1. Sc$_4$ZrPd$_5$ [P4/mmm, tetragonal], Mg substitutional on Sc (site 2 of 2), 25% Mg substitution: HSE density of states within about 0.4 eV of the Fermi level 0.538 states/eV per atom
2. Fe$_3$Co$_3$Pd [I4mm, tetragonal]: GGA-PBEsol density of states within about 0.4 eV of the Fermi level 0.907 states/eV per atom, spin polarisation near the Fermi level -49.92 %, largest spin moment on one atom 2.794 μB
3. Hf$_4$RhAu [P4/mmm, tetragonal], Ti substitutional on Hf (13-fold site), 1 of 16 replaced: r²SCAN density of states within about 0.4 eV of the Fermi level 0.544 states/eV per atom
4. Mn$_2$Fe$_2$CoNi$_{11}$ [Pmmm, orthorhombic], Cu substitutional on Fe, 1 of 4 replaced: r²SCAN density of states within about 0.4 eV of the Fermi level 0.626 states/eV per atom, spin polarisation near the Fermi level -47.28 %, net spin moment of the cell 40.95 μB, largest spin moment on one atom 3.470 μB
5. WAu$_{19}$Sn$_4$ [R3, rhombohedral]: HISS density of states within about 0.4 eV of the Fermi level 0.274 states/eV per atom
6. Hf$_2$Au$_2$In [P4$_2$/mnm, tetragonal], Tl substitutional on In, 1 of 8 replaced: HSE density of states within about 0.4 eV of the Fermi level 0.410 states/eV per atom
7. MgZr$_3$N [Pmmm, orthorhombic], neutral O interstitial defect, supercell of 30 atoms: GGA-PBEsol density of states within about 0.4 eV of the Fermi level 0.632 states/eV per atom
8. Ti$_3$AlC$_2$ MAX phase: optPBE-vdW density of states within about 0.4 eV of the Fermi level 0.340 states/eV per atom
9. ordered LaAs$_{0.4}$P$_{0.4}$Sb$_{0.2}$ [C2/m, monoclinic]: GGA-PBEsol density of states within about 0.4 eV of the Fermi level 0.223 states/eV per atom, energy of mixing from La5P4Sb and La5As4Sb in the C2/m structure 2.489 meV/atom
10. SnGe7 [C2/m], neutral Ge-on-Sn antisite, 32-atom cell: GGA-PBEsol density of states within about 0.4 eV of the Fermi level 0.062 states/eV per atom
11. ordered Sn$_{0.6}$Ge$_{0.4}$Se$_2$ [P$\bar{3}$m1, trigonal]: DFT-LDA density of states within about 0.4 eV of the Fermi level 0.342 states/eV per atom
12. HfTaSSe$_3$ [P3m1, trigonal], neutral native S interstitial, supercell of 24 atoms: r²SCAN (remark: doubtful: the average over energy may be far from the value at the Fermi level itself, and can even change the other way) density of states within about 0.4 eV of the Fermi level 0.222 states/eV per atom
13. Cu3Au-type Ni$_3$Sn, Ir substitutional on Ni, 8.33% Ir substitution: GGA-PBEsol density of states within about 0.4 eV of the Fermi level 0.917 states/eV per atom
14. Nb$_2$WSe$_2$Te$_4$ [P3m1, trigonal], neutral W-on-Te antisite defect (site 3 of 4), supercell of 36 atoms: HSE density of states within about 0.4 eV of the Fermi level 0.350 states/eV per atom
15. Hf$_3$NiSi$_3$ [C2/m, monoclinic]: HSEsol density of states within about 0.4 eV of the Fermi level 0.319 states/eV per atom
16. Mg$_2$YPt$_9$ [P4/mmm, tetragonal], Ca substitutional on Mg, 1 of 4 replaced: HSE density of states within about 0.4 eV of the Fermi level 0.605 states/eV per atom
17. Sc$_3$AsS [P2$_1$/m, monoclinic]: SG4 density of states within about 0.4 eV of the Fermi level 0.706 states/eV per atom
18. Mg$_4$IrCu [P4/mmm, tetragonal], neutral Mg-on-Cu antisite defect, supercell of 24 atoms: optPBE-vdW density of states within about 0.4 eV of the Fermi level 0.298 states/eV per atom
19. TaPd$_2$ [Immm, orthorhombic], Na substitutional on Ta, 1 of 9 replaced: r2SCAN+SOC density of states within about 0.4 eV of the Fermi level 0.550 states/eV per atom
20. Zr4CoNi [I422]: HSE12s density of states within about 0.4 eV of the Fermi level 0.886 states/eV per atom
21. Sc$_2$CS [P6$_3$/mmc, hexagonal], As substitutional on S, 1 of 8 replaced: HSE density of states within about 0.4 eV of the Fermi level 0.091 states/eV per atom
22. ordered Hf$_{0.25}$Ti$_{0.75}$N [C2/m, monoclinic], Zr substitutional on Ti (site 2 of 3), 1 of 18 replaced: r²SCAN density of states within about 0.4 eV of the Fermi level 0.400 states/eV per atom
23. Sr$_3$Al$_2$SnO$_9$ [P$\bar{3}$m1, trigonal], Si substitutional on Al, 25% Si substitution: HSE (remark: doubtful: the average over energy may be far from the value at the Fermi level itself, and can even change the other way) density of states within about 0.4 eV of the Fermi level 0.377 states/eV per atom
24. ZrIrPt$_2$ [P4/mmm, tetragonal], neutral Pt vacancy, supercell of 32 atoms: GGA-PBEsol density of states within about 0.4 eV of the Fermi level 0.524 states/eV per atom
25. La$_6$NSe$_3$S$_2$ [C2/m, monoclinic]: r2SCAN+D4+SOC density of states within about 0.4 eV of the Fermi level 0.423 states/eV per atom
26. Cu$_2$ZnSnSe$_3$Te [Cm, monoclinic], In substitutional on Zn, 1 of 4 replaced: GGA-PBEsol density of states within about 0.4 eV of the Fermi level 0.196 states/eV per atom
27. YCo$_2$Ge$_2$ [Cmme, orthorhombic], Zn substitutional on Co (5-fold site), 1 of 12 replaced: SG4 density of states within about 0.4 eV of the Fermi level 0.688 states/eV per atom
28. MgCu$_2$Zn$_{10}$ [P$\bar{1}$, triclinic], neutral Zn vacancy (14-fold site), supercell of 26 atoms: r2SCAN+D3(BJ) density of states within about 0.4 eV of the Fermi level 0.269 states/eV per atom
29. TiW$_2$AlC$_2$ [P6$_3$/mmc, hexagonal], Ga substitutional on Al, 1 of 8 replaced: r²SCAN density of states within about 0.4 eV of the Fermi level 0.409 states/eV per atom
30. Y$_4$Rh$_3$Pt [P4/mmm, tetragonal], neutral Rh vacancy (site 2 of 3), supercell of 32 atoms: r²SCAN density of states within about 0.4 eV of the Fermi level 0.488 states/eV per atom
31. PdAu$_2$Ag$_5$ [Pbam, orthorhombic], Ni substitutional on Ag (site 1 of 3), 5% Ni substitution: vdW-DF3-opt1 density of states within about 0.4 eV of the Fermi level 0.354 states/eV per atom
32. Ru$_6$CuRhAl$_{16}$ [C2/m, monoclinic]: MS-PBEl density of states within about 0.4 eV of the Fermi level 0.227 states/eV per atom